hydroxylated (001) face of monoclinic-phase HfO₂ bearing 7.6 bridging OH groups per square nanometer, F atom (bonded to 2 Hf of the surface) of reacted XeF2 (split into Xe (with no bond to the surface) and 2 × F (on Hf)), adsorption density 0.95 nm⁻² | PBEsol ΔSCF on r2SCAN+rVV10 geometries (remark: not checked against measurements; other products may be lower) | core-level F 1s binding-energy shift (relative to F bonded to Xe in gaseous XeF2) -1.04 eV
Mg_3 cluster on the clean MgO(100) surface, best structure from the search, no reaction with the substrate | r2SCAN+rVV10 (remark: this method missed its lab check) | binding energy per atom against isolated adatoms (positive if bound) 0.15 eV | energy to detach one atom as an isolated adatom 0.38 eV | energy per atom relative to the bulk metal 1.12 eV | binding energy per atom against free atoms (positive if bound) 0.70 eV
low-density a-InGaZnO₄ (ρ = 5.53 g/cm³), O atom (bonded to 1 Ga and 2 Zn; to 1 Ga and 3 Zn without the defect; 1.83 Å from the defect) at interstitial H (charge +1; as a hydroxyl; nearest metals Ga at 2.3 Å, Zn at 2.4 Å, Zn at 2.5 Å, Zn at 2.5 Å and Ga at 2.9 Å) | DFT (r2SCAN) (remark: such values missed their lab check; a learned potential made the glass) | quadrupole coupling C_Q of ¹⁷O 4.94 MHz | field-gradient asymmetry η 0.57
single-layer CuSbP₂Se₆ with the CuInP₂S₆ structure, row-alternating antipolar phase, in-plane cell taken from the polar form | r2SCAN+rVV10 (remark: not checked against measurements) | energy relative to the polar form -50.7 meV per 10-atom cell
reaction Ru(tmm)(CO)2* → Ru(CO)2* + tmm* on Al/Ru-terminated RuAl(110), tmm: trimethylenemethane | r2SCAN+rVV10//rev-vdW-DF2 (remark: this method puts whole depositions too far uphill; the slab's lower magnetic state isn't used) | reaction energy (each species adsorbed separately) 0.11 eV
initially bare Al(110), then modified (added Cl: 6.7 per nm²), recoil ejection of Cl from the surface, kick along the outward normal to the Cl atom, which has 1 Cl-Al bond to the surface and is outermost, 0.90 nm² cell at 0 K | RPBE on r2SCAN geometries (remark: the same calculation in r2SCAN missed its lab check on differences between elements' cohesive energies) | frozen-atom removal energy (to take neutral Cl far away with every atom frozen) 3.38 eV
Ta₂AlC (P6₃/mmc), added Cd atom, Al-site kick-out, with the displaced Al kept in the cell | DFT (r2SCAN) | magnetic moment of Cd 0 μB | relaxation volume 16.7 Å³ | shortest Cd-Ta distance 2.88 Å | shortest Cd-Al distance 3.02 Å
(32-51) twin boundary in Mg-type Zr | RPBE (remark: not checked against measurements; may depend on the cell's size) | work of separation 2.54 J/m²
first intermediate in the aqueous cleavage of the Si-O bond of Si(OH)3-OAl(OH)2(H2O) (a cluster model of a silicate of Al) by HF with H3O⁺, 3 further explicit waters, etchant at 1 mol/L, its parts already together, associative path; at this point: adduct | ωB97M-V/SMD//B3LYP-D4 | Si-F Wiberg bond order (new bond) 0.42
reaction 54/13 ZrAl3(s) + Zr(CH3O)(MeCp)2(CH3)(g) → 1/3 Al2O3(s) + 2.949 Al4C3(s) + 67/13 ZrC(s) + 10 H2(g) | rev-vdW-DF2 (remark: this method missed its lab check, putting depositions too far uphill) | electronic reaction energy -5.54 eV | reaction free energy with each gas at 1 bar (200 °C) -12.14 eV | reaction free energy with each gas at 1 bar (300 °C) -13.01 eV | reaction free energy with each gas at 1 bar (400 °C) -13.91 eV
a free-standing (110) film of 4 cation layers cut from α-PbO2-type (Pbcn) TiO2, indexed on a 4.5 × 5.5 × 4.9 Å cell, with 3 H2O taken up on each face per 35 Å² cell | r2SCAN+rVV10 (remark: not checked against measurements; some molecules are loosely bound and turn easily; sensitive to the arrangement of H) | mean Bader charge of H2O bound to no cations (at the face with the lower vacuum level) 0.02 e
amorphous gallium-zinc oxide (2:1 Ga:Zn), O atom (bonded to 3 Ga and 1 Zn; 3.40 Å from the defect) at an O vacancy (charge +2; the missing O was bonded to 2 Ga and 2 Zn; nearest metals Ga at 2.2 Å, Zn at 2.4 Å, Ga at 2.4 Å, Zn at 2.7 Å and Zn at 2.8 Å) | LAK on r2SCAN geometries (remark: such values missed their lab check; a learned potential made the glass) | quadrupole coupling C_Q of ¹⁷O 1.54 MHz